G0W0+BSE predicts that SrCa<sub>5</sub>O<sub>6</sub> in C2/m, #12 (-0.5% biaxial strain in the (001) plane) has a refractive index at 589 nm with excitons of 1.937.

G0W0+BSE gives chalcopyrite ZnSiN<sub>2</sub> (at 10 GPa) a refractive index at 589 nm with excitons of 2.264. In experiments on ZnSiN2 (Pna21), the refractive index is 2.18 (film, at 676.4 nm, in the basal plane, TM guided mode, assumed to be n_y).